otherwise hydrogen-terminated Si(110) surface, reaction GeH3SiH3(g) → GeH2SiH3* + H* (dissociative adsorption) at two bonded surface atoms (bare Si and bare Si), cell area 1.25 nm²
functional: transition-state theory on HSE06-D3(BJ)//r2SCAN+rVV10 with a ωB97M-V cluster correction
remark: r2SCAN+rVV10 missed its lab check on barriers
decadic logarithm of the rate of passage over the barrier (s⁻¹ per empty site) starting from gas at 1 Torr and 400 °C: 1.9
decadic logarithm of the rate of passage over the barrier (s⁻¹ per empty site) starting from gas at 1 Torr and 600 °C: 1.8
decadic logarithm of the rate of passage over the barrier (s⁻¹ per empty site) starting from gas at 1 Torr and 800 °C: 1.8
decadic logarithm of the rate of passage over the barrier (s⁻¹ per empty site) starting from gas at 1 Torr and 1000 °C: 1.8
log10(k/s⁻¹) from the adsorbed state at 400 °C: 9.2
log10(k/s⁻¹) from the adsorbed state at 600 °C: 10.0